DFT results

We ran PET-MAD-S 1.6 (machine-learned potential) on FrKNaAuTe2 (No. 156) and found that its VRH shear modulus G is 11.56 GPa, its E_Hill is 29.43 GPa, its elastic constant C11 is 50.10 GPa, its elastic constant C12 is 23.07 GPa, its elastic constant C13 is 10.71 GPa and its elastic constant C33 is 24.11 GPa.
We ran MACE-MPA-0 (machine-learned potential) on the titanium niobium carbide Ti3NbC3 (No. 63) and found that its VRH shear modulus G is 140.3 GPa, its E_Hill is 353.0 GPa, its Poisson's ratio (Hill) is 0.258, its longitudinal sound speed in the polycrystalline material is 8.823 km s⁻¹, its S-wave velocity of the polycrystalline material is 5.036 km s⁻¹ and its ΘD (elastic) is 734.1 K.
When ScTaP2 (P4/mmm) is calculated with PET-OMAD-S (machine-learned potential), the VRH shear modulus G is 62.36 GPa, the E_Hill is 163.0 GPa, the elastic constant C11 is 215.6 GPa, the elastic constant C12 is 157.8 GPa, the elastic constant C13 is 42.52 GPa and the elastic constant C33 is 350.8 GPa.
When AuPbAs (P213) is calculated with PET-OMAD-S (machine-learned potential), the VRH shear modulus G is 14.43 GPa, the E_Hill is 40.66 GPa, the elastic constant C11 is 97.60 GPa, the elastic constant C12 is 62.46 GPa, the elastic constant C44 is 12.65 GPa and the Poisson's ratio (Hill) is 0.409.
When the Mn-Co-In compound MnCo2In3 (No. 123) is calculated with SevenNet-0 (machine-learned potential), the VRH shear modulus G is 19.95 GPa, the E_Hill is 56.18 GPa, the elastic constant C11 is 124.2 GPa, the elastic constant C12 is 85.26 GPa, the elastic constant C13 is 97.78 GPa and the elastic constant C33 is 105.1 GPa.
We ran SevenNet-0 (machine-learned potential) on the indium carbide In4C3 (No. 166) and found that its VRH shear modulus G is 50.50 GPa, its E_Hill is 134.6 GPa, its elastic constant C11 is 206.8 GPa, its elastic constant C12 is 111.2 GPa, its elastic constant C13 is 81.62 GPa and its elastic constant C33 is 241.9 GPa.
We ran MACE-MPA-0 (machine-learned potential) on Sb2Se (No. 12) (remark: doubtful: it relaxed to a cell whose proportions differ from the given one's by over 8%) and found that its VRH shear modulus G is 5.50 GPa, its E_Hill is 14.30 GPa, its Poisson's ratio (Hill) is 0.301, its longitudinal sound speed in the polycrystalline material is 1.936 km s⁻¹, its S-wave velocity of the polycrystalline material is 1.034 km s⁻¹ and its ΘD (elastic) is 105.4 K.
We ran EAM (force field) on Fe2PdNi6 (C2/m) and found that its VRH shear modulus G is 60.29 GPa, its E_Hill is 160.1 GPa, its Poisson's ratio (Hill) is 0.328, its longitudinal sound speed in the polycrystalline material is 5.086 km s⁻¹, its S-wave velocity of the polycrystalline material is 2.573 km s⁻¹ and its ΘD (elastic) is 379.9 K.
When the zirconium palladium silicide Zr2PdSi2 (No. 71) is calculated with SevenNet-0 (machine-learned potential), the VRH shear modulus G is 57.02 GPa, the E_Hill is 152.6 GPa, the total energy with respect to the C2/m structure is -14.76 meV atom⁻¹, the Poisson's ratio (Hill) is 0.338, the longitudinal sound speed in the polycrystalline material is 5.903 km s⁻¹ and the S-wave velocity of the polycrystalline material is 2.923 km s⁻¹.
When the Nb-Ta-Mo compound Nb3Ta2Mo4 (No. 164) is calculated with MACE-MPA-0 (machine-learned potential), the VRH shear modulus G is 72.31 GPa, the E_Hill is 197.9 GPa, the elastic constant C11 is 350.9 GPa, the elastic constant C12 is 191.6 GPa, the elastic constant C13 is 220.6 GPa and the elastic constant C33 is 293.4 GPa.
We ran PET-MAD-S 1.6 (machine-learned potential) on the cesium magnesium calcium arsenide CsMg2Ca2As3 (No. 47) and found that its VRH shear modulus G is 12.29 GPa, its E_Hill is 31.48 GPa, its Poisson's ratio (Hill) is 0.281, its longitudinal sound speed in the polycrystalline material is 3.547 km s⁻¹, its S-wave velocity of the polycrystalline material is 1.959 km s⁻¹ and its ΘD (elastic) is 205.7 K.
When the rubidium lithium mercury telluride RbLiHgTe2 (No. 119) (at the lattice parameters of CsLiHgTe2) is calculated with AM05, the VRH shear modulus G is 7.67 GPa, the E_Hill is 19.86 GPa, the elastic constant C11 is 41.86 GPa, the elastic constant C12 is 1.93 GPa and the elastic constant C13 is 7.90 GPa.
When the Zr-W compound ZrW3 (No. 71) is calculated with EAM (force field), the VRH shear modulus G is 116.4 GPa, the E_Hill is 301.0 GPa, the Poisson's ratio (Hill) is 0.293, the longitudinal sound speed in the polycrystalline material is 5.018 km s⁻¹, the S-wave velocity of the polycrystalline material is 2.717 km s⁻¹ and the ΘD (elastic) is 351.6 K.
We ran PET-OMat-S (machine-learned potential) on the Co-Ag-Cu compound CoAg4Cu5 (No. 156) and found that its VRH shear modulus G is 33.23 GPa, its E_Hill is 91.08 GPa, its elastic constant C11 is 172.3 GPa, its elastic constant C12 is 110.3 GPa, its elastic constant C13 is 76.95 GPa and its elastic constant C33 is 181.8 GPa.
When the barium cobalt gold nitride Ba2CoAuN2 (No. 47) is calculated with PET-OMat-S (machine-learned potential), the VRH shear modulus G is 32.41 GPa, the E_Hill is 85.69 GPa, the ω_max(Γ) of the simulation cell is 699.8 1/cm, the Poisson's ratio (Hill) is 0.322, the longitudinal sound speed in the polycrystalline material is 4.058 km s⁻¹ and the S-wave velocity of the polycrystalline material is 2.079 km s⁻¹.
When the hafnium copper silicide HfCuSi2 (No. 129) is calculated with HISS, the VRH shear modulus G is 95.25 GPa, the E_Hill is 234.9 GPa, the elastic constant C11 is 245.7 GPa, the elastic constant C12 is 118.0 GPa, the elastic constant C13 is 101.0 GPa and the elastic constant C33 is 199.1 GPa.
We ran LDA on Ba3GeO (No. 221) and found that its VRH shear modulus G is 28.67 GPa, its E_Hill is 71.36 GPa, its elastic constant C11 is 95.26 GPa, its elastic constant C12 is 22.21 GPa, its elastic constant C44 is 24.37 GPa and its Poisson's ratio (Hill) is 0.245.
When Zr2CoNiSb2 (P-4m2) (on the lattice of Zr2CoNiBi2) is calculated with MACE-MPA-0 (machine-learned potential), the VRH shear modulus G is 70.31 GPa, the E_Hill is 170.8 GPa, the elastic constant C11 is 194.8 GPa, the elastic constant C12 is 56.60 GPa, the elastic constant C13 is 50.09 GPa and the elastic constant C33 is 193.6 GPa.
When the iron gallium oxide FeGaO4 (No. 109) is calculated with CHGNet 0.3.0 (machine-learned potential), the VRH shear modulus G is 43.12 GPa, the E_Hill is 114.2 GPa, the Poisson's ratio (Hill) is 0.325, the longitudinal sound speed in the polycrystalline material is 5.744 km s⁻¹, the S-wave velocity of the polycrystalline material is 2.927 km s⁻¹ and the ΘD (elastic) is 447.0 K.
We ran MACE-MPA-0 (machine-learned potential) on the ruthenium rhodium iron phosphide RuRhFe2P4 (No. 6) and found that its VRH shear modulus G is 96.08 GPa, its E_Hill is 246.5 GPa, its Poisson's ratio (Hill) is 0.283, its longitudinal sound speed in the polycrystalline material is 6.597 km s⁻¹, its S-wave velocity of the polycrystalline material is 3.630 km s⁻¹ and its ΘD (elastic) is 518.9 K.
When Ge3SnSeTe3 (No. 160) is calculated with MACE-MPA-0 (machine-learned potential), the VRH shear modulus G is 13.87 GPa, the E_Hill is 36.14 GPa, the elastic constant C11 is 68.16 GPa, the elastic constant C12 is 21.04 GPa, the elastic constant C13 is 21.97 GPa and the elastic constant C33 is 30.43 GPa.
We ran PET-OMAD-S (machine-learned potential) on Ga2AsBi (I-42d) and found that its VRH shear modulus G is 27.14 GPa, its E_Hill is 68.84 GPa, its elastic constant C11 is 74.52 GPa, its elastic constant C12 is 37.20 GPa, its elastic constant C13 is 37.65 GPa and its elastic constant C33 is 71.68 GPa.
When Li2Ba2AsBi (No. 38) is calculated with PET-OMAD-S (machine-learned potential), the VRH shear modulus G is 23.06 GPa, the E_Hill is 55.57 GPa, the ω_max(Γ) of the simulation cell is 371.4 1/cm, the relative energy E_rel (reference: P-6m2 ordering) is -1.229 meV atom⁻¹, the Poisson's ratio (Hill) is 0.205 and the longitudinal sound speed in the polycrystalline material is 3.393 km s⁻¹.
When the copper mercury gallium sulfide Cu2HgGa2S5 (No. 8) is calculated with MACE-MPA-0 (machine-learned potential), the VRH shear modulus G is 24.97 GPa, the E_Hill is 66.20 GPa, the Poisson's ratio (Hill) is 0.325, the longitudinal sound speed in the polycrystalline material is 4.377 km s⁻¹, the S-wave velocity of the polycrystalline material is 2.227 km s⁻¹ and the ΘD (elastic) is 270.6 K.